At the GGA-PBEsol level, Zr4Ta4HgAu3 (I4mm) shows a near-Fermi-level density of states (DOS, window half-width ≈ 0.4 eV) of 0.829 states/eV per atom, a Hill-averaged shear modulus G_H of 57.91 GPa, a Young's modulus (Voigt–Reuss–Hill average) of 154.8 GPa, a C11 of 248.0 GPa, a C12 of 89.77 GPa and a C13 of 130.5 GPa.
According to DFT-LDA, Sn2C (I-4m2) has a near-Fermi-level density of states (DOS, window half-width ≈ 0.4 eV) of 0.339 states/eV per atom and a highest zone-center phonon frequency of the computed cell of 644.7 cm⁻¹.
At the revTPSS level, CaNiC (P42/mmc) shows a near-Fermi-level density of states (DOS, window half-width ≈ 0.4 eV) of 0.430 states/eV per atom.
At the HSE level, Pt2Cu5Ni (I4/mmm) (remark: doubtful: a missing or small moment may come from starting with too little spin, or none) shows a near-Fermi-level density of states (DOS, window half-width ≈ 0.4 eV) of 0.401 states/eV per atom, a highest zone-center phonon frequency of the computed cell of 244.3 cm⁻¹ and a formation energy referenced to the Pm-3m phases of PtNi3 and PtCu3 of 83.92 meV/atom.
According to OFR2, Sc2PdAg (Immm) has a near-Fermi-level density of states (DOS, window half-width ≈ 0.4 eV) of 0.771 states/eV per atom.
At the GGA-PBEsol level, hexagonal MoP shows a near-Fermi-level density of states (DOS, window half-width ≈ 0.4 eV) of 0.397 states/eV per atom.
According to DFT-LDA, InGa5NPBi4 (Pmm2) (on the lattice of InGa5NPSb4) has a near-Fermi-level density of states (DOS, window half-width ≈ 0.4 eV) of 0.112 states/eV per atom.
According to N12, ordered Hf1.25Zr0.75O (Cm) has a near-Fermi-level density of states (DOS, window half-width ≈ 0.4 eV) of 0.430 states/eV per atom and a formation energy referenced to the Pnnm phases of Zr2O and Hf2O of 3.416 meV/atom.
According to r²SCAN, IrAsO4 (I4_1md) has a near-Fermi-level density of states (DOS, window half-width ≈ 0.4 eV) of 0.297 states/eV per atom and a largest atomic spin magnetic moment of 0.000 Bohr magnetons.
According to r²SCAN, RuPt2 (Cmcm) has a near-Fermi-level density of states (DOS, window half-width ≈ 0.4 eV) of 1.415 states/eV per atom, a direction-averaged Drude plasma frequency of 5.134 eV and a ρ × λ (directional average) of 6.555 10⁻¹⁶ Ω m².
At the AM05 level, MnCuPtAu (Pmmm) shows a near-Fermi-level density of states (DOS, window half-width ≈ 0.4 eV) of 0.296 states/eV per atom and a largest atomic spin magnetic moment of 3.874 Bohr magnetons.
At the LDA+U level, Ba10CaLa (I4/mmm) shows a near-Fermi-level density of states (DOS, window half-width ≈ 0.4 eV) of 1.516 states/eV per atom.
At the GGA-PBEsol level, ordered PtSi0.25Ge0.75 (Pm) shows a near-Fermi-level density of states (DOS, window half-width ≈ 0.4 eV) of 0.264 states/eV per atom, a Hill-averaged shear modulus G_H of 64.05 GPa, a Young's modulus (Voigt–Reuss–Hill average) of 171.0 GPa, a highest zone-center phonon frequency of the computed cell of 370.0 cm⁻¹, a formation energy referenced to the Pnma phases of PtSi and PtGe of 3.375 meV/atom and a Poisson's ratio ν_H in the Hill approximation of 0.335.
At the DFT-LDA level, ordered GeS1.25Te0.75 (P3m1) shows a near-Fermi-level density of states (DOS, window half-width ≈ 0.4 eV) of 0.383 states/eV per atom.
According to WC, ScFe (Pm-3m) has a near-Fermi-level density of states (DOS, window half-width ≈ 0.4 eV) of 1.437 states/eV per atom, a spin polarization near E_F of -61.34 % and a largest atomic spin magnetic moment of 0.926 Bohr magnetons.
At the r²SCAN level, ZrMoSi4C6 (Pmm2) shows a near-Fermi-level density of states (DOS, window half-width ≈ 0.4 eV) of 0.185 states/eV per atom.
At the AM05 level, Mg2Sn3PbAs4 (Pm) shows a near-Fermi-level density of states (DOS, window half-width ≈ 0.4 eV) of 0.279 states/eV per atom.
According to GGA-PBEsol, AgCo2Al3 (P4/mmm) has a near-Fermi-level density of states (DOS, window half-width ≈ 0.4 eV) of 0.477 states/eV per atom and a highest zone-center phonon frequency of the computed cell of 375.4 cm⁻¹.
According to r2SCAN-L, Ag3Au2Sn (C2) has a near-Fermi-level density of states (DOS, window half-width ≈ 0.4 eV) of 0.275 states/eV per atom and a formation energy referenced to the R32 phases of Au5Sn and Ag5Sn of -36.60 meV/atom.
According to AM05, WPt5 (P2/m) has a near-Fermi-level density of states (DOS, window half-width ≈ 0.4 eV) of 0.895 states/eV per atom.
According to HSE06+D3(BJ), NbSeS4 (C2/c) has a near-Fermi-level density of states (DOS, window half-width ≈ 0.4 eV) of 0.253 states/eV per atom.
According to v2-sregTM, Hf3Nb5Ru4 (I4/mmm) (+2% uniaxial strain along [001], other dimensions held) has a near-Fermi-level density of states (DOS, window half-width ≈ 0.4 eV) of 0.770 states/eV per atom.
According to AM05, ordered Ta0.5Nb0.5Ga (Pm) has a near-Fermi-level density of states (DOS, window half-width ≈ 0.4 eV) of 0.288 states/eV per atom.
According to GGA-PBEsol, Mo2IrRh (P4/mmm) has a near-Fermi-level density of states (DOS, window half-width ≈ 0.4 eV) of 0.622 states/eV per atom, a highest zone-center phonon frequency of the computed cell of 225.8 cm⁻¹ and a formation energy referenced to the P4/mmm phases of MoIr and MoRh of -5.147 meV/atom.
At the MS-PBEl level, Ta3AlC2 (P63/mmc) shows a near-Fermi-level density of states (DOS, window half-width ≈ 0.4 eV) of 0.185 states/eV per atom.
At the HSE level, YRu2GeP (I4mm) shows a near-Fermi-level density of states (DOS, window half-width ≈ 0.4 eV) of 0.267 states/eV per atom.
At the DFT-LDA level, In2Ga2NP2As (Pmm2) shows a near-Fermi-level density of states (DOS, window half-width ≈ 0.4 eV) of 0.046 states/eV per atom and a formation energy referenced to the Pmm2 phases of In4NP2As and Ga4NP2As of 43.67 meV/atom.
According to optB88-vdW, Nb4Si3GeSe4 (I-42m) has a near-Fermi-level density of states (DOS, window half-width ≈ 0.4 eV) of 0.449 states/eV per atom.
At the HSE06+D3(BJ) level, TaSnSe4 (P2/m) shows a near-Fermi-level density of states (DOS, window half-width ≈ 0.4 eV) of 0.281 states/eV per atom.
According to HSE, PdNi2Cd3 (P4/mmm) has a near-Fermi-level density of states (DOS, window half-width ≈ 0.4 eV) of 0.305 states/eV per atom.
According to BLYP+SOC, LuScTi4Co6 (I4/mmm) has a near-Fermi-level density of states (DOS, window half-width ≈ 0.4 eV) of 0.942 states/eV per atom, a largest atomic spin magnetic moment of 0.773 Bohr magnetons and a largest magnitude of the atomic orbital moment μ_L of 0.036 Bohr magnetons.
According to HSE, ordered InP0.25As0.25Sb0.5 (Cm) has a near-Fermi-level density of states (DOS, window half-width ≈ 0.4 eV) of 0.039 states/eV per atom.